Simulation summary

[CCSD(T)//ωB97X-D3(BJ)] reaction Y(SH)3(g) + e⁻ → Y(SH)2⁺(g) + SH(g) + 2e⁻ (remark: not checked against measurements): 0 K thermochemical limit for the reaction = 10.37 eV
[LAK ΔSCF on r2SCAN geometries] amorphous In-Ga-Zn oxide (In:Ga:Zn = 4:2:3), O atom (neighbours In at 2.11 Å (which has 5 O), In at 2.14 Å (6 O), In at 2.18 Å (5 O); 2.56 Å from the defect) at an O vacancy (charge +2; the missing O was bonded to 1 In, 2 Ga and 1 Zn; nearest metals In at 2.2 Å, Ga at 2.2 Å, Ga at 2.4 Å, Zn at 3.1 Å and Ga at 3.2 Å) (remark: not checked against measurements; a learned potential made the glass; the structure isn't a minimum in HSE06; without the cell's charged background, about 0.2 eV higher per unit of positive charge): O 1s core-level binding energy shift relative to the O average in the defect-free film = 0.14 eV
[r2SCAN+rVV10] clean Cu(111), reaction RuO4 → RuO3* + O* at a full inhibitor layer of pyrrole (bound by pyrrole → C4H4N* + ½ H2; 4.0 per nm²), less one molecule per cell,, cell footprint 1.48 nm² (remark: not checked against measurements; a structure isn't fully relaxed): reaction energy before product desorption, relative to the separated reactants = -2.90 eV
[HSE06+rVV10 on r2SCAN+rVV10 geometries] single Ti atom on freestanding pristine monolayer 1T-PtSe2 (remark: not checked against measurements; may not be converged; a trap on the path costs more to leave): out-of-plane migration barrier through the layer from the landing site = 0.23 eV
[r²SCAN] In-Ga-Zn oxide (amorphous, 4:1:1 metal atomic ratio), Ga atom (bonded to 5 O; 3.16 Å from the defect) at an O vacancy holding one H (charge +1; as H on metal; the missing O was bonded to 3 In and 1 Ga; nearest metals In at 2.2 Å, In at 2.3 Å, Zn at 2.8 Å, In at 2.8 Å and Ga at 3.3 Å) (remark: such values missed their lab check; a learned potential made the glass; the sign means little, as η is near 1): ⁷¹Ga C_Q = 6.4 MHz, quadrupole asymmetry parameter η = 0.92
[transition-state theory on rev-vdW-DF2//r2SCAN+rVV10] bare Pt(111), HfCl4 adsorbed on a full inhibitor layer of 3-hexyne (bound by hexyne → C6H9* + ½ H2; 3.0 per nm²), less one molecule per cell,, 1.67 nm² cell (remark: not checked against measurements; with estimated vibrations): Arrhenius desorption activation energy of the intact molecule at 250 °C = 1.03 eV, log10 of the rate constant for non-dissociative desorption in s⁻¹ at 150 °C = 4.9, log10 of the rate constant for non-dissociative desorption in s⁻¹ at 250 °C = 7.3, log10 of the rate constant for non-dissociative desorption in s⁻¹ at 350 °C = 8.9
[HSE06] monoclinic HfO2 (P21/c), N on O's site next to interstitial H, charge +1, spin 1/2, on the O site with 3 Hf at a mean 2.08 Å, about C1 symmetry, nucleus: O with 3 Hf at 2.05 to 2.16 Å, 2.5 Å from the atom with the most spin (remark: this charge is never the stable one): ¹⁷O A-tensor eigenvalue of smallest magnitude = -4.67 MHz, intermediate-magnitude principal value of the ¹⁷O hyperfine tensor = -5.08 MHz, principal component of A(¹⁷O) with the largest absolute value = -56.8 MHz, A_iso^core(¹⁷O) = 14.5 MHz
[r²SCAN] hexagonal Ru (P63/mmc), bound vacancy–carbon pair, C adjacent to 5 Ru (remark: not checked against measurements): binding energy of interstitial carbon to the vacancy excluding ZPE (positive for attraction) = 0.95 eV, E_bind(C_i–vacancy) incl. ZPE (attraction positive) = 0.97 eV
[r2SCAN ΔSCF on r2SCAN+rVV10 geometries] amorphous InGaZnO4 bearing 6.9 OH groups per square nanometer, Cl atom (in a molecule with no bond to the surface; accepting 2 H bonds from O) of intact adsorbed SiMe3Cl, 0.86 nm⁻² coverage (remark: its lab check passed, but had no case like this; one small patch, and a learned potential made the glass; the surface is metastable, as it has a lower form; partly dissociated, with a bond stretched by over 18%; at best metastable, as a reacted form is lower): Cl 2p3/2 XPS binding energy referred to the vacuum level of the surface before adsorption and calibrated to a single measured peak = 202.40 eV
[r²SCAN] alpha-quartz O2Si (P3221), hydrogen–zirconium complex (H_{i}–Zr_{Si}), q = -1: net atomic charge from Bader analysis for one O atom 2.8 Å from the center of the defect = -1.62 e, net atomic charge from Bader analysis for one Si atom 3.0 Å from the center of the defect = 3.21 e, net atomic charge from Bader analysis for one O atom 3.0 Å from the center of the defect = -1.61 e, net atomic charge from Bader analysis for one O atom 3.2 Å from the center of the defect = -1.62 e, net atomic charge from Bader analysis for one Si atom 3.5 Å from the center of the defect = 3.23 e, net atomic charge from Bader analysis for one O atom 3.6 Å from the center of the defect = -1.62 e
[ωB97M-V//ωB97X-D3(BJ)] the gas-phase dissociation CHFI⁻ → CHI + F⁻ (remark: not checked against measurements; a ground state's spin is unsure): dissociation energy at 0 K = 3.10 eV
[HSE06] an O vacancy with added 2 F near the interface of amorphous HfO2 on amorphous In3GaZn2O8, 2.9 Å into the amorphous In3GaZn2O8 from interface 1 (remark: one site in one model; not checked against measurements): binding energy of 2 F relative to free atoms (positive = bound), in charge state 0 before and after = 9.44 eV
[HSE06 ΔSCF on r2SCAN+rVV10 geometries] gaseous chlorodimethylindium (InMe2Cl), In atom (bonded to 2 C and Cl), isolated molecule (remark: its lab check passed, but lacked some of these elements): In 3d5/2 CLS w.r.t. In bound to 3 C in gaseous Me3In = 1.00 eV
[harmonic transition-state theory on rev-vdW-DF2] bond-breaking step that turns adsorbed CH3CH(CH2)CH3 into adsorbed CH3CH(CH)CH3 plus hydrogen adatom on Al/Ni-terminated NiAl(110) (remark: this method missed its lab check on barriers): log10 k_f(200 °C) in s⁻¹ = 6.2, log10 k_f(300 °C) in s⁻¹ = 7.3, log10 k_f(400 °C) in s⁻¹ = 8.2, log10 of the backward rate constant in site⁻¹ s⁻¹ at 300 °C and unit coverages = 9.0
[ωB97M-V//ωB97X-D3(BJ)] gaseous SiCl2(NiPr2), name: dichloro(diisopropylamido)silicon: cation energy change on optimisation from the neutral molecule's geometry = -1.20 eV, change in anion energy upon geometry optimization from the neutral structure = -1.19 eV
[ωB97M-V/SMD//B3LYP-D4] H3O⁺-assisted cleavage of the Si–N bond of Si(OH)3-NHSi(OH)3 (a Si3N4 model cluster) by HF in water, associative reaction path, 1 M etchant as a preformed complex, 3 added explicit waters (remark: this method missed its lab check; in ωB97M-V/SMD it lies below a neighboring minimum, so is no barrier from that side): relative Gibbs free energy of TS1 (Si-F bond forming and 2 H transfers, 25 °C, separated reactants set to zero) = 15.9 kJ mol⁻¹
[r2SCAN (VASP)] cubic AsGa (F-43m), O_As at the (111) extrinsic stacking fault, q = +1: net atomic charge of O from Bader analysis, site nearest the fault plane = -1.2 e, closest oxygen–gallium contact at the position nearest the plane of the fault = 2.022 angstrom, off-site shift Δr(O) at the site closest to the fault = 0.49 angstrom, net atomic charge of O from Bader analysis, far from the fault = -1.2 e, distance from O to its nearest Ga neighbor in the bulk-like region far from the fault = 2.021 angstrom, off-center displacement of O far from the fault = 0.48 angstrom
[ωB97M-V//ωB97X-D3(BJ)] gas-phase dissociation AlCl(NMe2)2⁻ → AlCl(NMe2)⁻ + NMe2 (remark: not checked against measurements): dissociation energy at 0 K = 2.23 eV
[HSE06] monoclinic ZrO2 (P21/c), Si on Zr's site next to a vacancy of O, in its lowest form at each charge (remark: its two charges lie on unlike sites or axes; not checked against measurements): (2+/0) defect level above the top of the valence band = 4.10 eV, pressure dependence of the (+2/0) level above E_V, d(E_T − E_V)/dP = 12 meV/GPa, pressure coefficient of the energy separation from the (+2/0) level up to the CBM = -15 meV/GPa
[r2SCAN+rVV10] clean Mo(110), surface Mo atom (bonded to H and 10 Mo, and to C and Si of the adsorbate; 0.1 Å above the adsorbate-free surface's top heavy atom; one of 2 alike) beside the adsorbed product of the step SiHMe3 → SiMe3* + H*, 0.89 nm⁻² coverage (remark: the product may have lower forms): bonded Mo–H distance = 2.12 angstrom, minimum bond distance r_min(Mo–Mo) = 2.71 angstrom, largest bond length d(Mo–Mo) = 3.17 angstrom, interatomic distance of the Mo-C bond (substrate to adsorbate) = 2.62 angstrom, interatomic distance of the Mo-Si bond (substrate to adsorbate) = 2.73 angstrom
[r²SCAN] diamond (C), substitutional oxygen: nearest-neighbour distance d_NN of O (neighbour: C), charge +1 = 1.55 angstrom, off-center displacement of O (charge state +1) = 0.25 angstrom, nearest-neighbour distance d_NN of O (neighbour: C), charge -2 = 1.37 angstrom, off-center displacement of O (charge state -2) = 0.45 angstrom
[r2SCAN-D4//ωB97X-D3(BJ)] dissociative ionization of gaseous SnS by electron impact to give Sn + S⁺ + 2 e⁻ (remark: not checked against measurements; an atom's spin-orbit lowering may be too small): 0 K thermochemical limit for the reaction = 15.29 eV
[LAK on r2SCAN geometries] In-Ga-Zn oxide (amorphous, 3:1:1 metal atomic ratio), Zn atom (bonded to 5 O; to 4 O without the defect; 2.73 Å from the defect) at interstitial H (charge +1; as a hydroxyl; nearest metals Zn at 2.5 Å, In at 2.7 Å, Zn at 2.7 Å, In at 2.8 Å and Zn at 2.8 Å) (remark: such values missed their lab check; a learned potential made the glass): ⁶⁷Zn NMR quadrupolar coupling parameter C_Q = 7.4 MHz
[ωB97M-V//ωB97X-D3(BJ)] gas-phase dissociative ionization e⁻ + BMe2Cl → BMe2 + Cl⁺ + 2 e⁻ (remark: not checked against measurements): 0 K thermochemical limit for the reaction = 18.41 eV
[DD-RSH-CAM] tetragonal O4SiZr (I41/amd), silicon-site lanthanum (remark: less sure for a partly filled d or f shell; a charge may not be stable; this method missed its lab check): (1+/0) defect level above the top of the valence band = 3.08 eV, (1+/0) defect level below the bottom of the conduction band = 4.90 eV, (0/1-) defect level above the top of the valence band = 3.15 eV, (0/1-) defect level below the bottom of the conduction band = 4.83 eV
[transition-state theory on rev-vdW-DF2//r2SCAN+rVV10] amorphous Si3N4 with 4.3 NH2 and 4.3 NH per nm², PCl3 adsorbed, 1.16 nm² cell, gas at 10 Pa (remark: not checked against measurements; one patch of a glass that a learned potential made; the adsorbed molecule has a nearly broken bond; the slab has a lower form): lg θ_eq for molecular adsorption at 250 °C, with no reactions considered = -5.3
[rev-vdW-DF2] elementary step cyclo[CH2CH2CH2CH2CH2CH]* → cyclo[CH2CH2CH2CH2CHCH]* + H* on the N/Ti-terminated TiN(100) surface (remark: this method missed its lab check): activation energy (E_a) relative to the adsorbed reactant state = 1.12 eV
[ωB97M-V/SMD//B3LYP-D4] aqueous GeH(GeH3)F-H + OH⁻ reaction (Ge–H scission in a cluster model of Ge), plus 3 explicit H2O, etchant conc. 1 M, proceeding associatively (remark: this method missed its lab check): ΔG_RC relative to isolated reactants (T = 25 °C) = 32.1 kJ mol⁻¹, relative free energy ΔG of the adduct IM1 at 25 °C (separated reactants taken as zero) = -2.7 kJ mol⁻¹, ΔG of the second intermediate vs. separated reactants (bond broken, new group bound to the center, 25 °C) = 91.8 kJ mol⁻¹, ΔG(separated reactants → product complex) at 25 °C = -24.8 kJ mol⁻¹
[HSE06 at r2SCAN's lattice] beta-Ga2O3, oxygen–hydrogen complex (O_{i}–H_{i}), charge -1, C1 but nearly Cs symmetry, local vibrational mode: the highest of 5, mainly a stretch of O-H (remark: rough, as the stretch pulls hard on its neighbours): harmonic wavenumber ν̃ = 2990 1/cm
[ωB97M-V//ωB97X-D3(BJ)] gaseous Zn(acac), name: (acetylacetonato)zinc: Zn 4s AO contribution to the ionized MO (vertical ionization) = 70 %, O 2p AO contribution to the ionized MO (vertical ionization) = 10 %, O 2s AO contribution to the ionized MO (vertical ionization) = 4 %, weight of the vertical-ionisation hole orbital outside the span of the occupied free-atom shells = 14 %, root-mean-square radius of the orbital emptied on vertical ionisation = 1.7 angstrom
[a collision-limit estimate on r2SCAN-D4//PBE0-D3(BJ)] the gas-phase reaction [LiH]2 → 2 LiH (remark: not checked against measurements): common logarithm of an upper bound on the high-pressure-limit rate constant in s⁻¹ at 200 °C = -4.9, common logarithm of an upper bound on the high-pressure-limit rate constant in s⁻¹ at 300 °C = -1.2, common logarithm of an upper bound on the high-pressure-limit rate constant in s⁻¹ at 400 °C = 1.4
[rev-vdW-DF2//r2SCAN+rVV10] Si(001)-(2×1):H with one Sn atom in the nearest like top-layer position not directly bonded to the reaction site, which is itself not part of the H coverage, reaction Cl* + H* → HCl(g) (recombinative desorption) at neighbouring atoms of two dimers in one row (Si-Cl and Si-H), cell cross-section 2.36 nm² parallel to the surface (remark: not checked against measurements): ΔE to the non-interacting products (reaction energy) = 3.11 eV